Q: What does transition-state theory on r²SCAN+rVV10 give for bis(cyclopentadienyl)nickel adsorbed on bare Ru(0001) (1.01 nm² cell, gas at 10 Pa) (remark: crowded by its periodic images; the adsorbed molecule has a nearly broken bond)?
A: The common logarithm of the fraction of sites occupied by the intact molecule at equilibrium at 250 °C, disregarding reactions is 0.0.

Q: What does ωB97M-V//r²SCAN+rVV10 give for the reaction O-H* + Hf(NMe2)4 → O-Hf(NMe2)3* + HNMe2 (Hf(NMe2)4 = tetrakis(dimethylamido)hafnium) at a full inhibitor layer of acetic acid (bound by AcOH + OH* → C2H3O2* + H2O; 0.7 per nm²) on methylated amorphous SiO2 (a model of SiOCH), with 2.8 Si-CH3 and 1.4 OH per nm² (1.45 nm² cell) (remark: not checked against measurements; one patch of a glass that a learned potential made; the slab may have a lower form; the top may be a constrained point on the way into the layer)?
A: The ΔE‡ relative to the separated reactants is -0.32 eV.

Task: estimate the transition-state theory on r²SCAN+rVV10 result for butanethiol adsorbed on amorphous HfO2 surface with 6.7 F atoms per nm² (1.19 nm² cell) (remark: not checked against measurements; includes a rearrangement of the surface; one patch of a glass that a learned potential made; the slab has a lower form).
Answer: molecular desorption activation energy from the local Arrhenius slope at 250 °C 1.28 eV, log₁₀ of the Arrhenius prefactor for desorption of the intact molecule, in s⁻¹, at 250 °C 18.0, log10 of the rate constant for non-dissociative desorption in s⁻¹ at 150 °C 2.7, log10 of the rate constant for non-dissociative desorption in s⁻¹ at 250 °C 5.7, log10 of the rate constant for non-dissociative desorption in s⁻¹ at 350 °C 7.6 and log10 of the rate constant for non-dissociative desorption in s⁻¹ at 450 °C 9.1

Q: What does r²SCAN + spin-orbit coupling give for B19 AuCd [Pmma] (remark: not checked against measurements)?
A: The SF, summed over both spins is 32.4 Å⁻², the mean Fermi velocity vF is 14.7 ×10⁵ m/s and the N(EF) is 0.263 states/(eV atom).

Task: estimate the LAK on r²SCAN geometries result for an In atom (bonded to 5 O at 2.04 to 2.24 Å) in low-density amorphous InGaZnO4 (5.53 g/cm³) (defect-free, quenched sample 4) (remark: such values missed their lab check, which had only other elements; a learned potential made the glass; the sign means little, as η is near 1).
Answer: ¹¹⁵In quadrupolar coupling constant C_Q -379 MHz

Task: estimate the ωB97M-V//ωB97X-D3(BJ) result for the gas-phase conversion of ZrCl4 to Zr(NH2NH)Cl3 via protonolysis by N2H4 with release of HCl (remark: this method missed its lab check on transition metals' reaction enthalpies).
Answer: enthalpy change of the reaction at 298 K 13.2 kJ mol⁻¹, Gibbs free energy change for the reaction at 100 °C and 1 bar 15.7 kJ mol⁻¹, Gibbs free energy change for the reaction at 200 °C and 1 bar 16.1 kJ mol⁻¹, Gibbs free energy change for the reaction at 300 °C and 1 bar 16.3 kJ mol⁻¹ and Gibbs free energy change for the reaction at 400 °C and 1 bar 16.3 kJ mol⁻¹

Q: What does CCSD(T)//ωB97X-D3(BJ) give for the dissociation of an isolated CH2Cl molecule into CHCl and H⁻ upon capture of a free electron (remark: not checked against measurements; a ground state's spin is unsure; spin-contaminated)?
A: The thermochemical reaction threshold ΔE(0 K) is 3.61 eV.

Q: What does binary-encounter-Bethe (BEB) theory on Hartree-Fock orbitals with an ωB97M-V threshold give for gaseous LuBr (name: lutetium monobromide) (remark: not checked against measurements; Hartree-Fock's electronic state may differ from DFT's)?
A: The maximum total ionisation cross section by electron impact is 9.18 Å² and the E(σ_max) for electron-impact ionization is 56 eV.